Within HSE, monoclinic GdRbSSe [P2/m] (remark: without LO-TO splitting) is found to have a top zone-centre optical mode of 239 cm⁻¹. ScPb2NbO6 [Amm2] was studied in GGA-PBEsol (remark: without LO-TO splitting), where its top zone-centre optical mode equals 733 cm⁻¹. Within PET-MAD-S 1.6 (machine-learned potential), orthorhombic intermetallic Ir₆CdAl₅ [Cmmm] (remark: without LO-TO splitting) is found to have a top zone-centre optical mode of 420 cm⁻¹. tetragonal intermetallic YRh₂GaPb [P4/nmm] was studied in HSE (remark: doubtful: it relaxed to a cell whose proportions differ from the given one's by over 8%; without LO-TO splitting), where its top zone-centre optical mode equals 243 cm⁻¹. Within EAM (force field), Co5CuAg6 [Cmmm] (remark: without LO-TO splitting) is found to have a top zone-centre optical mode of 231 cm⁻¹. triclinic sodium copper iodide NaCuI₆ [P1̄] was studied in GGA-PBEsol (remark: without LO-TO splitting), where its top zone-centre optical mode equals 226 cm⁻¹. orthorhombic intermetallic Ba₆MgZn₂In₃ [Immm] was studied in PET-OMat-S (machine-learned potential) (remark: without LO-TO splitting), where its top zone-centre optical mode equals 139 cm⁻¹. Within PET-MAD-S 1.6 (machine-learned potential), MgPd5Cu2 [I4/mmm] (remark: without LO-TO splitting) is found to have a top zone-centre optical mode of 256 cm⁻¹.